HSE06 hybrid DFT run on gallium nitride, defect pair of Fe on the Ga site and Sn on the Ga site (Fe_Ga–Sn_Ga), charge 0, spin 2, about Cs symmetry, nucleus: Fe with 4 N at 2.00 to 2.10 Å, part of the defect and with the most spin finished: Voronoi atomic spin population ρ = 3.639 electrons, s-orbital spin population in the atom's PAW sphere = 0.024 electrons, p-orbital spin population in the atom's PAW sphere = 0.063 electrons, d-projected spin magnetization within the atom's PAW sphere = 3.447 electrons
r2SCAN on HSE06 geometries run on ferroelectric orthorhombic hafnium oxide, W on the Hf site (W_Hf), charge -2, spin 1, about C1 symmetry, nucleus: Hf with 8 O at 2.03 to 2.76 Å, 3.7 Å from the atom with the most spin (remark: this charge is never the stable one; the electron may be partly the host's own) finished: Voronoi atomic spin population ρ = 0.009 electrons
r2SCAN on HSE06 geometries run on alpha-Al2O3 (space group R-3c), Ni on Al's site, charge 0, spin 1/2, about C1 symmetry, nucleus: O with 3 Al at 1.84 to 1.94 Å and 1 Ni at 1.94 Å, 1.94 Å from the atom with the most spin finished: Voronoi atomic spin population ρ = 0.043 electrons
HSE06 hybrid DFT run on HZO (space group Pc), defect pair of Al on the Zr site and Y on the Hf site (Al_Zr–Y_Hf), polar orthorhombic phase, Hf and Zr in alternate (001) planes, charge -1, spin 1/2, about C1 symmetry, nucleus: Hf with 7 O at 2.01 to 2.29 Å, 3.22 Å from the atom with the most spin (remark: this charge is never the stable one) finished: Voronoi atomic spin population ρ = -0.003 electrons, d-projected spin magnetization within the atom's PAW sphere = -0.002 electrons
PBEsol on HSE06 geometries run on zinc-blende SiGe, Co on the Si site (Co_Si), an ordered alloy, charge -1, spin 1, about Cs symmetry, nucleus: Si with 4 Ge at 2.39 to 2.41 Å, 3.96 Å from the atom with the most spin finished: Voronoi atomic spin population ρ = 0.021 electrons
r2SCAN on HSE06 geometries run on gallium phosphide, As on the Ga site (As_Ga), charge -1, spin 1/2, about C3v symmetry, nucleus: P with 4 Ga at 2.36 Å, 5.91 Å from the atom with the most spin, mean of 6 alike finished: Voronoi atomic spin population ρ = 0.006 electrons
DD-PBE0 on HSE06 geometries run on 4H-SiC (space group P63mc), N on C's site next to Ti on Si's site, 4H polytype, charge 0, spin 1/2, on the hexagonal site of C and the quasi-cubic site of Si, about Cs symmetry, nucleus: Ti with 3 C at 2.01 to 2.13 Å and 1 N at 2.11 Å, part of the defect and with the most spin finished: Voronoi atomic spin population ρ = 0.813 electrons
PBEsol on HSE06 geometries run on cubic yttrium oxide (space group Ia3̄), defect pair of Ca on the Y site and N on the O site (Ca_Y–N_O), charge -1, spin 1/2, on the Y site with 6 O at a mean 2.28 Å, about C1 symmetry, nucleus: Y with 1 N at 2.27 Å and 5 O at 2.27 to 2.33 Å, 2.27 Å from the atom with the most spin finished: Voronoi atomic spin population ρ = -0.006 electrons
PBEsol on HSE06 geometries run on monoclinic ZrO2 (space group P21/c), Y on Zr's site, charge +1, spin 1, about C1 symmetry, nucleus: Zr with 7 O at 2.09 to 2.17 Å, 2.17 Å from the atom with the most spin (remark: a lower, rearranged state exists) finished: Voronoi atomic spin population ρ = -0.024 electrons
DD-PBE0 on HSE06 geometries run on zircon (ZrSiO₄), defect pair of an O monovacancy and the H interstitial (V_O–Hᵢ), charge 0, spin 1/2, about Cs symmetry, nucleus: Si with 1 H at 1.47 Å and 3 O at 1.61 to 1.62 Å, 3.2 Å from the atom with the most spin (remark: this charge is never the stable one) finished: Voronoi atomic spin population ρ = 0.038 electrons
HSE06 hybrid DFT run on silicon, defect pair of substitutional Pt and substitutional Sn (Pt_Si–Sn_Si), charge -1, spin 1/2, about C1 symmetry, nucleus: Sn with 3 Si at 2.55 to 2.56 Å and 1 Pt at 2.56 Å, part of the defect, 2.56 Å from the atom with the most spin (remark: sensitive to the k-mesh) finished: Voronoi atomic spin population ρ = 0.007 electrons, s-orbital spin population in the atom's PAW sphere = -0.002 electrons, p-orbital spin population in the atom's PAW sphere = -0.005 electrons, d-projected spin magnetization within the atom's PAW sphere = 0.007 electrons, f component of the site's PAW-sphere spin magnetisation = 0.001 electrons
DD-PBE0 on HSE06 geometries run on β-silicon nitride, Nb on the Si site (Nb_Si), charge -1, spin 1, about Cs symmetry, nucleus: Si with 4 N at 1.67 to 1.78 Å, 2.84 Å from the atom with the most spin finished: Voronoi atomic spin population ρ = 0.022 electrons
r2SCAN on HSE06 geometries run on carbon (space group Fd3̄m), defect pair of substitutional Al and substitutional N (Al_C–N_C), charge +1, spin 1/2, about Cs symmetry, nucleus: C with 3 C at 1.49 to 1.51 Å and 1 Al at 1.79 Å, with the most spin, mean of 2 alike (remark: probably depends on the cell's size) finished: Voronoi atomic spin population ρ = 0.125 electrons
PBEsol on HSE06 geometries run on rutile (titanium dioxide), Ag on the Ti site (Ag_Ti), charge 0, spin 1/2, about D2h symmetry, nucleus: Ti with 6 O at 1.92 to 2.02 Å, 2.97 Å from the atom with the most spin, mean of 2 alike (remark: this charge is never the stable one) finished: Voronoi atomic spin population ρ = 0.013 electrons
r2SCAN on HSE06 geometries run on germanium, Mn interstitial (Mnᵢ), at the measured lattice, charge +2, spin 5/2, about Td symmetry, nucleus: Ge with 4 Ge at 2.44 to 2.45 Å, 4.71 Å from the atom with the most spin, mean of 12 alike finished: Voronoi atomic spin population ρ = 0.007 electrons
HSE06 hybrid DFT run on cassiterite (tin dioxide), defect pair of N on the O site and N on the O site (N_O–N_O), charge +1, spin 1/2, about C1 symmetry, nucleus: Sn with 5 O at 2.03 to 2.08 Å and 1 N at 2.13 Å, 2.13 Å from the atom with the most spin (remark: this charge is never the stable one) finished: Voronoi atomic spin population ρ = -0.005 electrons, s-orbital spin population in the atom's PAW sphere = -0.007 electrons, p-orbital spin population in the atom's PAW sphere = -0.006 electrons, d-projected spin magnetization within the atom's PAW sphere = 0.001 electrons, f component of the site's PAW-sphere spin magnetisation = 0.003 electrons
DD-PBE0 on HSE06 geometries run on alpha-quartz silica (space group P3₂21), defect pair of Al on the Si site and Zr on the Si site (Al_Si–Zr_Si), charge 0, spin 1/2, about C1 symmetry, nucleus: Si with 4 O at 1.60 to 1.62 Å, 3.46 Å from the atom with the most spin (remark: HSE06, which gave the structure, may spread the hole too far) finished: Voronoi atomic spin population ρ = -0.001 electrons
PBEsol on HSE06 geometries run on HfSiO4 (space group I41/amd), Al on Si's site next to Y on Hf's site, charge -1, spin 1/2, about Cs symmetry, nucleus: Hf with 8 O at 2.09 to 2.26 Å, 2.26 Å from the atom with the most spin finished: Voronoi atomic spin population ρ = -0.009 electrons
DD-PBE0 on HSE06 geometries run on A-lanthanum oxide, Fe on the La site (Fe_La), charge +2, spin 7/2, about Cs symmetry, nucleus: Fe with 4 O at 1.91 Å, part of the defect and with the most spin finished: Voronoi atomic spin population ρ = 4.172 electrons
r2SCAN on HSE06 geometries run on aluminum nitride, defect pair of Sc on the Al site and Ti on the Al site (Sc_Al–Ti_Al), charge -1, spin 1, about Cs symmetry, nucleus: Ti with 4 N at 2.03 to 2.22 Å, part of the defect and with the most spin finished: Voronoi atomic spin population ρ = 1.356 electrons